Simulation summary

Q: What does DFT (PBEsol) give for MnFe3Co3Pt (space group Pmm2) ((010) plane strained biaxially by +2.4%, remaining dimensions unchanged)?
A: The net moment is 2.01 μB per atom.

Q: What does r2SCAN+rVV10 give for Mo2VSe2Te4 (space group P3m1) (-1% biaxial strain in the (0001) plane)?
A: The net moment is 0.12 μB per atom.